Task: estimate the GFN1-xTB (tight binding) result for tetragonal GeSi5 [No. 119] (-1.5% equibiaxial strain in (001)).
Answer: calculated E_gap 0.34 eV

Q: What does PBE0@PBE give for tetragonal SnZr3Ba4O12 [No. 123]?
A: The calculated E_gap is 5.21 eV.

Task: estimate the optB88-vdW result for orthorhombic ordered Rb0.5Li0.5TaO3 [No. 25] (uniaxial [100] strain of +1%).
Answer: calculated E_gap 2.29 eV

Q: What does HSE06@PBE give for monoclinic SnAl6ZnN8 [No. 6] (uniaxial [010] strain of -1.5%)?
A: The calculated E_gap is 3.54 eV.